Q: What does PBE give for the (100) surface of rutile VO2 (P42/mnm) (9.2 Å film)?
A: The mean distance to the nearest neighbour is 1.843 Å, the distance between the film's outermost nuclei is 8.850 Å and the shortest distance between two atoms is 1.756 Å.

Q: What does PBE give for a (11-20)-oriented tantalum phosphide surface (No. 187) (film thickness 8.3 Å)?
A: The mean distance to the nearest neighbour is 2.498 Å, the distance between the film's outermost nuclei is 6.817 Å and the shortest distance between two atoms is 2.469 Å.